First-principles data

Q: What does r²SCAN+rVV10 give for the (1 1 2̄) facet of Na₇Cd₅ (space group C2/m, monoclinic)?
A: The γ_surf is 0.46 J m⁻².